{"formula": "indium gallium oxide (amorphous, 1 In per 2 Ga)", "case": "Ga atom (neighbours O at 1.81, 1.94, 1.94 and 2.07 Å; nearest metal Ga at 2.91 Å; 2.08 Å from the defect) at an O vacancy (charge +1; the missing O was bonded to 3 Ga; nearest metals Ga at 2.0 Å, Ga at 2.1 Å, Ga at 2.4 Å, Ga at 2.8 Å and Ga at 3.3 Å)", "xc": "HSE06 on r²SCAN geometries", "remark": "a learned potential made the glass; this form is never the stable one in HSE06", "s-orbital spin population in the atom's PAW sphere [electrons]": 0.029, "p-orbital spin population in the atom's PAW sphere [electrons]": 0.028, "spin-up minus spin-down d occupation in the atom's PAW sphere [electrons]": 0.005}
{"formula": "SiC", "sg": "P63mc, no. 186", "case": "Al dopant on the Si sublattice at the C core of the 90° Shockley partial on the basal plane, 4H polytype, Burgers vector 1/3⟨1-100⟩, line along ⟨11-20⟩, glide plane (0001), core structure: glide set, with the double-period reconstruction, one defect per 12.3 Å of line", "xc": "r2SCAN", "distance between Al and its closest neighboring atom at the core, charge -1 [angstrom]": 1.99, "Löwdin Q(Al), core site, charge state -1 [e]": 0.83, "distance of the lowest-energy site from the dislocation core centre, charge state -1 [angstrom]": 3.6, "excess Voronoi volume, in the undecorated dislocation core, of the lowest-energy site for defect charge -1 [%]": 6.5}
{"formula": "non-crystalline HfO2 with 6.7 F atoms per square nanometre", "case": "reaction Hf(acac)* + F* + Sn(acac)2(g) → Hf(acac)2* + SnF(acac)(g) at a top Hf atom (originally bonded to 5 F and 1 O), 1.19 nm² supercell", "xc": "HSE06-D3(BJ)//r²SCAN+rVV10", "remark": "not checked against measurements; a state may be metastable; crowded by its periodic images; one patch of a glass that a learned potential made; the surface is metastable, as it has a lower form", "reaction energy of ligand uptake [eV]": -0.46}
{"formula": "gas-phase reaction TaCl4(OEt) → TaCl4 + OEt", "xc": "PBE0-D3(BJ)", "remark": "not checked against measurements", "bond dissociation enthalpy at 298 K [kJ mol⁻¹]": 374.8, "reaction entropy change at 298 K, 1 bar [J/(mol K)]": 185}
{"formula": "silylated alpha-cristobalite SiO2 (101) surface, 2.4 O-SiMe3 and 2.4 OH per square nanometer", "case": "etch step (*O)Si(CH3)3 + HF(g) + HF(g) → *OH + HF(g) + SiF(CH3)3(g) (HF breaking the last Si-O back bond, with a second HF as the proton's relay), 1.63 nm² supercell", "xc": "RPBE//r²SCAN+rVV10", "remark": "r2SCAN+rVV10 missed its lab check on barriers; a higher saddle may lie on the way", "activation barrier relative to the adsorbed state [eV]": 1.44, "transition-state energy relative to the separated reactants [eV]": 1.06, "ETS − E_products(ads) [eV]": 2.61}
{"formula": "wurtzite GaN", "sg": "P63mc", "case": "F on N's site next to a vacancy of Ga, charge +2, spin 3/2, about Cs symmetry, nucleus: F with 3 Ga at 2.09 to 2.14 Å, part of the defect, 3.56 Å from the atom with the most spin", "xc": "r²SCAN on HSE06 geometries", "remark": "a state with opposed spins is lower; the ground state is unsure; in a test radical the isotropic part was over 25% off the all-electron value", "isotropic ¹⁹F hyperfine coupling constant [MHz]": 0.36, "axial component b of the fluorine-19 hyperfine interaction (A∥ = a_iso + 2b) [MHz]": 2.57}
{"formula": "a shorted capacitor of polar (Pca21) Hf0.5Zr0.5O2 (001) between W(110) electrodes", "case": "8 cation planes thick, ordered alloy, bcc W strained to fit the film, abrupt single-domain model, polarization counted from cubic fluorite, with Ta in place of all the outermost cations and 1/2 O added for each outermost cation at its top interface", "xc": "PBEsol on r²SCAN+rVV10 geometries", "remark": "not checked against measurements", "ΔΦBn (mean of top and bottom interfaces, up minus down polarization) [eV]": -0.53, "energy of the up-polarized state relative to the down-polarized state [J/m^2]": -0.35}
{"formula": "anatase TiO2", "sg": "I41/amd, no. 141", "case": "Cu(Ti) center", "xc": "HSE06", "remark": "this method missed its lab check on levels", "emission FWHM at 300 K for electron capture in charge state -1 [eV]": 0.67}
{"formula": "gaseous Fe(iPr-fmd)2", "case": "iPr-fmd: N,N'-diisopropylformamidinato", "xc": "PBE0-D3(BJ)", "ΔET–Q (E_triplet − E_quintet) [kJ mol⁻¹]": 48.2}
{"formula": "Y on Mo's site in free-standing monolayer 2H-MoSe2", "xc": "rev-vdW-DF2", "remark": "not checked against measurements", "ΔHf(q = 0) vs hcp Y and bcc Mo [eV]": 0.42}
{"formula": "a shorted capacitor of tetragonal (P4mm) BaTiO3 (001) between Rh(001) electrodes", "case": "16 cation planes thick, ending in TiO2 below and BaO above, fcc Rh strained to fit the film, abrupt single-domain model, polarized toward the top interface, reached by spontaneous reversal from the opposite polarity, at the interface that the polarization points away from", "xc": "r²SCAN+rVV10", "remark": "not checked against measurements", "surface density of contacts between the film's O and the electrode's Rh [per nm²]": 12.7, "shortest contact distance between film O and electrode Rh atoms [angstrom]": 2.04, "average length of interfacial contacts between O atoms of the film and Rh atoms of the electrode [angstrom]": 2.04, "surface density of contacts between the film's Ti and the electrode's Rh [per nm²]": 25.4, "shortest contact distance between film Ti and electrode Rh atoms [angstrom]": 2.90, "average length of interfacial contacts between Ti atoms of the film and Rh atoms of the electrode [angstrom]": 2.90}
{"formula": "gas-phase dissociation 4-ClC6H4NH2 → C6H6N (SMILES Nc1cc[c]cc1) + Cl", "case": "parent molecule: 4-chloroaniline", "xc": "CCSD(T)//ωB97X-D3(BJ)", "remark": "not checked against measurements", "energy required to break the bond at T = 0 K [eV]": 4.15}
{"formula": "monoclinic (P21/c) ZrO2 with Y on 9.38% of the cation sites and V on 9.38% of the cation sites", "case": "stress-free, one quasi-random Zr26Y3V3O64 cell", "xc": "PBEsol", "remark": "not checked against measurements", "average ion-clamped dielectric constant ε∞": 5.54}
{"formula": "gas-phase dissociative electron attachment e⁻ + Al(C5Me5)Me → AlMe + C5Me5⁻", "xc": "B2GP-PLYP-D3(BJ)//ωB97X-D3(BJ)", "remark": "not checked against measurements", "reaction threshold energy from thermochemistry at 0 K [eV]": 0.61}
{"formula": "low-density a-InGaZnO4 (ρ = 5.24 g/cm³)", "case": "In atom (bonded to 5 O; to 6 O without the defect; 2.05 Å from the defect) at an O vacancy (charge +2; the missing O was bonded to 2 In and 2 Zn; nearest metals In at 2.0 Å, Zn at 2.2 Å, Zn at 2.3 Å, Ga at 3.4 Å and Ga at 3.8 Å)", "xc": "LAK on r²SCAN geometries", "remark": "such values missed their lab check, which had only other elements; a learned potential made the glass; includes a lasting rearrangement of the glass", "¹¹⁵In C_Q [MHz]": 307}
{"formula": "the first transition state in the aqueous oxidation of the Si-Si bond of SiH(OH)2-SiH3 (a cluster model of silicon) by peracetic acid", "case": "3 further explicit waters, etchant at 1 mol/L, multistep oxidation; at this point: Si-O forms and H transfer", "xc": "ωB97M-V/SMD//B3LYP-D4", "WBI(Si–Si_leaving)": 0.92, "IAO charge on the central Si atom [e]": 1.22, "IAO charge q(Si) of the leaving atom [e]": 0.30, "Wiberg bond order (WBO) of the forming silicon–oxygen bond": 0.24}
{"formula": "a-InGaZnO (In:Ga:Zn = 1:1:2)", "case": "Zn atom (bonded to 4 O at 1.91 to 2.31 Å), undefected host, quenched structure no. 5", "xc": "HSE06 on r²SCAN geometries", "remark": "such values missed their lab check; a learned potential made the glass", "⁶⁷Zn quadrupolar coupling constant C_Q [MHz]": 36.9}
{"formula": "clean TiN(100)", "case": "reaction Ru(chd)(CO)3 → C9H7O3Ru* + H* (by C-H scission, on the surface's metal atoms; Ru(chd)(CO)3 = tricarbonyl(1,3-cyclohexadiene)ruthenium) at a full inhibitor layer of butanethiol (bound by BuSH → C4H9S* + ½ H2; 5.6 per nm²), less one molecule per cell,, 1.78 nm² periodic slab, gas held at 10 Pa", "xc": "transition-state theory on rev-vdW-DF2//r²SCAN+rVV10", "remark": "not checked against measurements; from a constrained structure, not a true saddle; the reference layer relaxed to a lower form; with estimated vibrations", "log10 of the first-order rate constant for reaction of the adsorbed species, in s⁻¹, at 250 °C": -17.8}
{"formula": "clean W(110)", "case": "tetrakis(dimethylamido)hafnium adsorbed on a full inhibitor layer of butanal (bound by butanal → C4H7O* + ½ H2; 4.0 per nm²), less one molecule per cell,, surface cell area 1.48 nm²", "xc": "transition-state theory on optB88-vdW//r²SCAN+rVV10", "remark": "not checked against measurements; with estimated vibrations", "Arrhenius activation energy of molecular desorption at 250 °C [eV]": 1.19, "base-10 logarithm of the rate constant for desorption of the intact molecule in s⁻¹ at 150 °C": 5.0, "base-10 logarithm of the rate constant for desorption of the intact molecule in s⁻¹ at 250 °C": 7.7, "base-10 logarithm of the rate constant for desorption of the intact molecule in s⁻¹ at 350 °C": 9.5}
{"formula": "Ru(EtCp)2 adsorbed on bare α-MoO3(010)", "case": "undissociated, 0.77 molecules/nm²", "xc": "RPBE-D3//r²SCAN+rVV10", "remark": "not checked against measurements; its spin isn't that in which it was relaxed; the gap nearly closes, so it's sensitive to the cell and method", "adsorbate binding energy Eb (more negative = stronger binding) [eV]": -1.03}
{"formula": "5-atom Rh cluster on the bare TiC(100) surface", "case": "lowest total energy among the structures sampled, no cluster-surface reaction", "xc": "RPBE", "remark": "the same calculation in r2SCAN+rVV10 missed its lab check; a larger cell may hold a lower, longer shape; rests on an intact structure that is metastable against reacting with the surface", "island binding energy per atom with respect to well-separated adatoms (> 0 if bound) [eV]": 0.57, "reaction energy for cluster(N) → cluster(N−1) + isolated adatom, all adsorbed [eV]": 0.75, "energy per atom above the bulk-metal reference [eV]": 0.77, "cluster binding energy per atom with respect to atoms in vacuum (> 0 if bound) [eV]": 4.21, "fragmentation energy into adsorbed clusters of 3 and 2 atoms [eV]": 0.76}
{"formula": "gas-phase DEA pathway from Rh(PF3)4 to the fragment anion PF3⁻ and its neutral counterpart Rh(PF3)3", "xc": "r²SCAN-D4//ωB97X-D3(BJ)", "remark": "not checked against measurements", "reaction threshold energy from thermochemistry at 0 K [eV]": 1.62}
{"formula": "intermediate in the gas-phase ligand-exchange reaction AlF3 + AlI3 → AlF2I + AlFI2", "case": "singlet, with both the reactant and the product bonds", "xc": "PBE0-D3(BJ)//ωB97X-D3(BJ)", "remark": "not checked against measurements", "H_rel (298 K, separated reactants as zero) [kJ mol⁻¹]": -152.5}
{"formula": "reaction Sn(NH2)(g) + e⁻ → Sn⁻(g) + NH2(g)", "xc": "ωB97M-V//ωB97X-D3(BJ)", "remark": "not checked against measurements", "reaction threshold energy from thermochemistry at 0 K [eV]": 1.91}
{"formula": "2H-WSe2", "case": "Li(i) center", "xc": "DD-RSH-CAM", "remark": "a lower state may be missing; this method missed its lab check", "q_max (stable charge states) [e]": 1, "lowest stable charge state [e]": 0.00}
{"formula": "SiO2 on the polar faces of 4H-SiC (model 3)", "case": "Si atom (bonded to 3 O at 1.67 to 1.78 Å and 2 C at 1.95 to 2.09 Å; bonded to the added C; 1.2 Å into the amorphous SiO2 from the interface at the C face (000-1) of 4H-SiC) at interstitial C (charge -1; spin moment 1 μB; 0.4 Å into the amorphous SiO2 from the interface at the C face (000-1) of 4H-SiC) in a stack", "xc": "PBEsol ΔSCF on HSE06 geometries", "remark": "atoms' shifts narrowly missed their lab check; one small model of the interface; a lower structure may be missing; the frozen core made Si's shifts 12% too large in test molecules; includes this model's interface dipole", "screening term in ΔEB(Si 2p), with the mean line inside the defect-free 4H-SiC taken as zero [eV]": 0.57}
{"formula": "ZrRhGa", "sg": "P-62m, no. 189", "case": "crystal structure from r2SCAN", "xc": "HSE06", "vF (Fermi-surface average) [×10⁵ m/s]": 4.64}
{"formula": "SiH2I2(ads) → SiH2I(ads) + I(ads) on Si-terminated tetragonal MoSi2(112)", "xc": "harmonic transition-state theory on RPBE//rev-vdW-DF2", "300 °C reverse rate constant per site at unit coverages, log10(k/s⁻¹)": -1.2, "log10 of the reaction probability per gas-surface collision at 300 °C": -7.9}
{"formula": "lone Ir adatom at a square-microfaceted A step on Cu(111)", "xc": "RPBE", "remark": "the same calculation in r2SCAN+rVV10 missed its lab check on metal adatoms; the adatom is metastable, as it's lower once it enters or rearranges the surface", "ΔE_ads at the bottom of the step, from the free atom (negative for exothermic adsorption) [eV]": -4.841}
{"formula": "gaseous ZnH(OMe)⁺", "case": "doublet, cation of: hydrido(methoxo)zinc", "xc": "ωB97X-D3(BJ)", "distance from the zinc centre to a ligand hydrogen atom [angstrom]": 1.502, "d(Zn–O) [angstrom]": 1.941, "H–Zn–O angle [°]": 179}
{"formula": "ZrO2:Al (Pca2₁, Al on 6.25% of cation sites, 1.56% of O sites vacant for charge balance), dopants filling adjacent (010) cation planes in turn", "case": "fully relaxed Zr30Al2O63 supercell", "xc": "PBEsol", "remark": "not checked against measurements", "a [angstrom]": 5.252, "lattice parameter b [angstrom]": 5.040, "c lattice parameter [angstrom]": 5.072}
{"formula": "OH⁻ + SiO(OH) fragmentation channel of gas-phase SiO(OH)2⁻", "xc": "ωB97M-V//ωB97X-D3(BJ)", "remark": "not checked against measurements", "dissociation energy at 0 K [eV]": 4.21}